NiSi₂ (Fm3̄m), Sc diffusion via vacancies, starting from Sc on Ni's site and a vacancy of Ni, whose lowest pair has Sc moved to Si's site; optB86b-vdW on r2SCAN geometries (remark: not checked against measurements; the host rearranges differently round the pair and the lone vacancy); vacancy–solute binding energy, positive for attraction 1.68 eV
HfC (Fm3̄m), In diffusion via vacancies, on C's site, paired with a vacancy of C; optB86b-vdW on r2SCAN geometries (remark: not checked against measurements); vacancy–solute binding energy, positive for attraction 0.09 eV